r2SCAN gives the 180° domain wall on (31-40) in wurtzite InN (an IDB* with a kink every 3½ cells, whose step moves those kinks) (remark: not checked against measurements; one structure has almost no gap) an EDW of 231 mJ/m² and a Peierls energy barrier for one-step translation of the whole domain wall of 98.6 mJ/m².
HSE06 on r2SCAN+rVV10 geometries gives the 180° DW on (10-10) in wurtzite-type CuI (the zigzag inversion boundary IDB*, at -3% biaxial strain across the polar axis) (remark: not checked against measurements; sensitive to the k-mesh; a lower form on the path isn't counted) an EDW of 81.5 mJ/m².
r2SCAN predicts that the 180° domain wall on (010) in polar orthorhombic (Pca21) HfO2 (with the tetragonal pattern kept and the polar layers in register, at -3% biaxial strain across the polar axis) (remark: not checked against measurements) has an EDW of 519 mJ/m², a barrier to translate the whole wall by one step with each O remaining in its original cation tetrahedron of 45.9 mJ/m² and a change in polarization across the wall, with oxygen staying in its cation tetrahedron of 124.2 μC cm⁻².
HSE06 on r2SCAN+rVV10 geometries gives the 180° DW on (21-30) in wurtzite-type Al0.083Ga0.917N (an IDB* with a kink every 2½ cells, whose step moves those kinks, one random arrangement of 216 sites) (remark: not checked against measurements) an EDW of 366 mJ/m².
LDA on r2SCAN+rVV10 geometries gives the 180° DW on (31-40) in wurtzite-type ZnO (an IDB* with a kink every 3½ cells, whose step moves those kinks, at +1% biaxial strain across the polar axis) (remark: not checked against measurements) an EDW of 194.5 mJ/m² and a Peierls energy barrier for one-step translation of the whole domain wall of 61.4 mJ/m².
PBEsol on r2SCAN+rVV10 geometries gives the (010) 180° DW in polar Pca21-phase Zr0.964Si0.036O2 (with the tetragonal pattern reversed and the polar layers in register, which is locally Pbca, one random arrangement of 168 sites) (remark: not checked against measurements; a lower form on the path isn't counted) an EDW of 2 mJ/m².
r2SCAN gives the 180° DW on (11-20) in wurtzite-type SiC (the armchair inversion boundary, at +4% biaxial strain across the polar axis) (remark: not checked against measurements) an EDW of 428.3 mJ/m², a Peierls energy barrier for one-step translation of the whole domain wall of 505.3 mJ/m² and a difference in polarization between the domains on either side of the wall of 353.0 μC cm⁻².
LDA on r2SCAN+rVV10 geometries gives the 180° DW on (10-10) in wurtzite-type Zn0.750Mg0.250O (the zigzag inversion boundary IDB*, one random arrangement of 216 sites) (remark: not checked against measurements) an EDW of 181 mJ/m² and a mean energy barrier for one-step propagation of a planar domain wall of 235 mJ/m².
r2SCAN+rVV10 predicts that the 180° DW on (21-30) in wurtzite-type Ga0.630Sc0.370N (an IDB* with a kink every 2½ cells, whose step moves those kinks, one random arrangement of 216 sites) (remark: not checked against measurements) has an EDW of 232 mJ/m².
LDA on r2SCAN+rVV10 geometries gives the 180° (100) domain wall of tetragonal PbTi0.667Zr0.333O3 (one random arrangement of 180 sites) (remark: not checked against measurements; the walls aren't all flat) an EDW of 142 mJ/m².
r2SCAN+rVV10 gives the (010) 180° DW in polar Pca21-phase Zr0.986Si0.014O2 (with the tetragonal pattern kept and the polar layers in register, one random arrangement of 216 sites) (remark: not checked against measurements; a lower form on the path isn't counted) an EDW of 226 mJ/m².
r2SCAN+rVV10 gives the (010) 180° DW in polar Pca21-phase Zr0.875Ce0.125O2 (with the tetragonal pattern reversed and the polar layers in register, which is locally Pbca, one random arrangement of 168 sites) (remark: not checked against measurements) an EDW of -24 mJ/m² and a mean barrier for the wall to move one step, held flat (with oxygen crossing the cation plane) of 236 mJ/m².
HSE06 on r2SCAN+rVV10 geometries predicts that the 180° domain wall on (10-10) in wurtzite Al0.954La0.046N (the zigzag inversion boundary IDB*, one random arrangement of 216 sites) (remark: not checked against measurements) has an EDW of 212 mJ/m² and a mean energy barrier for one-step propagation of a planar domain wall of 518 mJ/m².
HSE06 on r2SCAN+rVV10 geometries gives the 180° DW on (31-40) in wurtzite-type MgTe (an IDB* with a kink every 3½ cells, whose step moves those kinks) (remark: not checked against measurements) an EDW of 70.6 mJ/m² and a Peierls energy barrier for one-step translation of the whole domain wall of 39.8 mJ/m².
r2SCAN+rVV10 predicts that the 180° domain wall on (10-10) in wurtzite BeO (the zigzag inversion boundary IDB*, at -2% biaxial strain across the polar axis) (remark: not checked against measurements) has an EDW of 250 mJ/m², a Peierls energy barrier for one-step translation of the whole domain wall of 581.3 mJ/m², a critical field for barrierless motion of the entire domain wall at 0 K of 37 MV/cm and a difference in polarization between the domains on either side of the wall of 261.2 μC cm⁻².
r2SCAN on r2SCAN+rVV10 geometries predicts that the (010) 180° DW in polar Pca21-phase Zr0.750Ce0.250O2 (with the tetragonal pattern reversed and the polar layers in register, which is locally Pbca, one random arrangement of 168 sites) (remark: not checked against measurements) has an EDW of 15 mJ/m² and a mean barrier for the wall to move one step, held flat (with oxygen crossing the cation plane) of 317 mJ/m².
HSE06 on r2SCAN+rVV10 geometries gives the 180° domain wall on (11-20) in wurtzite Al0.708Sc0.292N (the armchair inversion boundary, one random arrangement of 240 sites) (remark: not checked against measurements) an EDW of 223 mJ/m² and a mean energy barrier for one-step propagation of a planar domain wall of 176 mJ/m².
r2SCAN on r2SCAN+rVV10 geometries gives the (010) 180° DW in polar Pca21-phase Hf0.929Ce0.071O2 (with the tetragonal pattern reversed and the polar layers in register, which is locally Pbca, one random arrangement of 168 sites) (remark: not checked against measurements) an EDW of -29 mJ/m² and a mean barrier for the wall to move one step, held flat (with oxygen crossing the cation plane) of 276 mJ/m².
r2SCAN+rVV10 predicts that the 180° DW on (11-20) in wurtzite-type Al0.250In0.750N (the armchair inversion boundary, one random arrangement of 240 sites) (remark: not checked against measurements) has an EDW of 281 mJ/m² and a mean energy barrier for one-step propagation of a planar domain wall of 269 mJ/m².
HSE06 on r2SCAN+rVV10 geometries predicts that the 180° DW on (10-10) in wurtzite-type AlN (the zigzag inversion boundary IDB*) (remark: not checked against measurements) has an EDW of 247.9 mJ/m² and a Peierls energy barrier for one-step translation of the whole domain wall of 529.2 mJ/m².
PBEsol on r2SCAN+rVV10 geometries gives the 180° DW on (11-20) in wurtzite-type Al0.917Mg0.042Hf0.042N (the armchair inversion boundary, one random arrangement of 240 sites) (remark: not checked against measurements) an EDW of 268 mJ/m² and a mean energy barrier for one-step propagation of a planar domain wall of 264 mJ/m².
r2SCAN predicts that the (110) 180° DW in polar Pca21-phase Hf0.5Zr0.5O2 (a twin that exchanges a and b, by the operation (b,-a,-c), cations ordered in planes that alternate along c) (remark: not checked against measurements; the cell's two walls differ) has an EDW of 509.1 mJ/m² and a barrier to translate the whole wall by one step with each O remaining in its original cation tetrahedron of 96.7 mJ/m².
r2SCAN on r2SCAN+rVV10 geometries predicts that the 180° DW on (10-10) in wurtzite-type Al0.546Sc0.454N (the zigzag inversion boundary IDB*, one random arrangement of 216 sites) (remark: not checked against measurements) has an EDW of 177 mJ/m² and a mean energy barrier for one-step propagation of a planar domain wall of 203 mJ/m².
PBEsol gives the 180° DW on (11-20) in wurtzite-type GaN (the armchair inversion boundary, at -2% biaxial strain across the polar axis) (remark: not checked against measurements) an EDW of 419.7 mJ/m², a Peierls energy barrier for one-step translation of the whole domain wall of 358.5 mJ/m² and a difference in polarization between the domains on either side of the wall of 284.2 μC cm⁻².